First-principles data

With r2SCAN+SOC, we obtain for Ti2V2In (#139) a magneto-crystalline anisotropy energy density K_MCA of -0.11 MJ/m³ and an E_MCA of -0.029 meV per magnetic atom.

Calculations on CoPt8Cu2 (#12) with r2SCAN+SOC yield a magneto-crystalline anisotropy energy density K_MCA of 0.10 MJ/m³ and an E_MCA of 0.099 meV per magnetic atom.

Calculations on Fe (#194) with r2SCAN+SOC yield a magneto-crystalline anisotropy energy density K_MCA of -0.28 MJ/m³ and an E_MCA of -0.021 meV per magnetic atom. Experiment gives Fe (bcc, Im-3m) a magnetic anisotropy constant of 0.048 MJ/m³ (300 K).

Calculations on MgCo4Zn8 (#139) with r2SCAN+SOC yield a magneto-crystalline anisotropy energy density K_MCA of -0.11 MJ/m³ and an E_MCA of -0.031 meV per magnetic atom.

Calculations on MnGa2MoO6 (#15) with r2SCAN+SOC yield a magneto-crystalline anisotropy energy density K_MCA of 0.58 MJ/m³ and an E_MCA of 0.21 meV per magnetic atom.

Calculations on FePtAl (#63) with r2SCAN+SOC yield a magneto-crystalline anisotropy energy density K_MCA of 3.99 MJ/m³, an E_MCA of 1.0 meV per magnetic atom, a magnetocrystalline anisotropy field μ₀H_A of 12 T, a magnetic hardness parameter κ of 2.75 and a theoretical limit of the magnetic energy product (BH)_max of 132 kJ/m³.

With r2SCAN+SOC, we obtain for NiCu (#62) a magneto-crystalline anisotropy energy density K_MCA of 0.29 MJ/m³, an E_MCA of 0.039 meV per magnetic atom, a magnetocrystalline anisotropy field μ₀H_A of 2.8 T, a magnetic hardness parameter κ of 2.34 and a theoretical limit of the magnetic energy product (BH)_max of 13 kJ/m³.

Calculations on YMo2Fe10 (#71) with r2SCAN+SOC yield a magneto-crystalline anisotropy energy density K_MCA of 0.014 MJ/m³ and an E_MCA of 0.0015 meV per magnetic atom.

Calculations on Cr5Ge3B (#193) with r2SCAN+SOC yield a magneto-crystalline anisotropy energy density K_MCA of 0.22 MJ/m³, an E_MCA of 0.030 meV per magnetic atom, a magnetocrystalline anisotropy field μ₀H_A of 0.69 T, a magnetic hardness parameter κ of 0.66 and a theoretical limit of the magnetic energy product (BH)_max of 128 kJ/m³.

Calculations on Fe6Ga (#166) with r2SCAN+SOC yield a magneto-crystalline anisotropy energy density K_MCA of -0.071 MJ/m³ and an E_MCA of -0.0061 meV per magnetic atom.

With r2SCAN+SOC, we obtain for Zr3FeZn2 (#65) a magneto-crystalline anisotropy energy density K_MCA of 0.0097 MJ/m³ and an E_MCA of 0.0065 meV per magnetic atom.

With r2SCAN+SOC, we obtain for CoCrO3 (#148) a magneto-crystalline anisotropy energy density K_MCA of 0.29 MJ/m³ and an E_MCA of 0.082 meV per magnetic atom.

With r2SCAN+SOC, we obtain for Y2TiCo16 (#160) a magneto-crystalline anisotropy energy density K_MCA of 0.51 MJ/m³, an E_MCA of 0.049 meV per magnetic atom, a magnetocrystalline anisotropy field μ₀H_A of 1.1 T, a magnetic hardness parameter κ of 0.66 and a theoretical limit of the magnetic energy product (BH)_max of 294 kJ/m³.

Calculations on Co2Ni4Cu (R-3m) with r2SCAN+SOC yield a magneto-crystalline anisotropy energy density K_MCA of 0.73 MJ/m³, an E_MCA of 0.057 meV per magnetic atom, a magnetocrystalline anisotropy field μ₀H_A of 1.8 T, a magnetic hardness parameter κ of 0.94 and a theoretical limit of the magnetic energy product (BH)_max of 207 kJ/m³.

Calculations on CrFe2Zn (#65) with r2SCAN+SOC yield a magneto-crystalline anisotropy energy density K_MCA of 0.068 MJ/m³, an E_MCA of 0.010 meV per magnetic atom, a magnetocrystalline anisotropy field μ₀H_A of 0.15 T, a magnetic hardness parameter κ of 0.26 and a theoretical limit of the magnetic energy product (BH)_max of 117 kJ/m³.

Calculations on VRhIrPt (#47) with r2SCAN+SOC yield a magneto-crystalline anisotropy energy density K_MCA of 0.087 MJ/m³ and an E_MCA of 0.030 meV per magnetic atom.

With r2SCAN+SOC, we obtain for Sc2Co2Ni15 (#166) a magneto-crystalline anisotropy energy density K_MCA of -0.032 MJ/m³ and an E_MCA of -0.0026 meV per magnetic atom.

With r2SCAN+SOC, we obtain for LaFe4Si4 (#87) a magneto-crystalline anisotropy energy density K_MCA of -0.22 MJ/m³ and an E_MCA of -0.046 meV per magnetic atom.

With r2SCAN+SOC, we obtain for Hf3Fe8Sn (#160) a magneto-crystalline anisotropy energy density K_MCA of -0.18 MJ/m³ and an E_MCA of -0.024 meV per magnetic atom.

With r2SCAN+SOC, we obtain for MnRh4Zn3 (#47) a magneto-crystalline anisotropy energy density K_MCA of 0.21 MJ/m³, an E_MCA of 0.14 meV per magnetic atom, a magnetocrystalline anisotropy field μ₀H_A of 1.2 T, a magnetic hardness parameter κ of 1.20 and a theoretical limit of the magnetic energy product (BH)_max of 36 kJ/m³.

With r2SCAN+SOC, we obtain for Cr2Pd9Sb (#123) a magneto-crystalline anisotropy energy density K_MCA of -0.53 MJ/m³ and an E_MCA of -0.30 meV per magnetic atom.

Calculations on HfNbMnFe (#99) with r2SCAN+SOC yield a magneto-crystalline anisotropy energy density K_MCA of 0.30 MJ/m³ and an E_MCA of 0.11 meV per magnetic atom.

With r2SCAN+SOC, we obtain for Co2Ni3Rh2 (#12) a magneto-crystalline anisotropy energy density K_MCA of 0.32 MJ/m³, an E_MCA of 0.033 meV per magnetic atom, a magnetocrystalline anisotropy field μ₀H_A of 0.70 T, a magnetic hardness parameter κ of 0.55 and a theoretical limit of the magnetic energy product (BH)_max of 258 kJ/m³.

Calculations on V2Ni9Ge (#123) with r2SCAN+SOC yield a magneto-crystalline anisotropy energy density K_MCA of 0.23 MJ/m³ and an E_MCA of 0.096 meV per magnetic atom.

Calculations on LaFeAl3 (Pm-3m) with r2SCAN+SOC yield a magneto-crystalline anisotropy energy density K_MCA of -0.045 MJ/m³ and an E_MCA of -0.027 meV per magnetic atom.

With r2SCAN+SOC, we obtain for KPbMoF6 (#163) a magneto-crystalline anisotropy energy density K_MCA of 0.79 MJ/m³, an E_MCA of 0.80 meV per magnetic atom, a magnetocrystalline anisotropy field μ₀H_A of 9.2 T, a magnetic hardness parameter κ of 4.64 and a theoretical limit of the magnetic energy product (BH)_max of 9 kJ/m³.

Calculations on α-quartz-type FePO4 (#152) with r2SCAN+SOC yield a magneto-crystalline anisotropy energy density K_MCA of -0.071 MJ/m³ and an E_MCA of -0.037 meV per magnetic atom.

With r2SCAN+SOC, we obtain for V5Ga (#65) a magneto-crystalline anisotropy energy density K_MCA of 0.017 MJ/m³ and an E_MCA of 0.0021 meV per magnetic atom.

Calculations on Co5Si2B (I4/mcm) with r2SCAN+SOC yield a magneto-crystalline anisotropy energy density K_MCA of 0.40 MJ/m³, an E_MCA of 0.040 meV per magnetic atom, a magnetocrystalline anisotropy field μ₀H_A of 1.3 T, a magnetic hardness parameter κ of 0.92 and a theoretical limit of the magnetic energy product (BH)_max of 118 kJ/m³.

Calculations on Co2Ge (#62) with r2SCAN+SOC yield a magneto-crystalline anisotropy energy density K_MCA of 0.42 MJ/m³, an E_MCA of 0.044 meV per magnetic atom, a magnetocrystalline anisotropy field μ₀H_A of 1.8 T, a magnetic hardness parameter κ of 1.23 and a theoretical limit of the magnetic energy product (BH)_max of 70 kJ/m³.

With r2SCAN+SOC, we obtain for CrCoZn2 (#99) a magneto-crystalline anisotropy energy density K_MCA of 0.020 MJ/m³ and an E_MCA of 0.0031 meV per magnetic atom.

Calculations on AlCrF6 (P-31c) with r2SCAN+SOC yield a magneto-crystalline anisotropy energy density K_MCA of -0.10 MJ/m³ and an E_MCA of -0.055 meV per magnetic atom.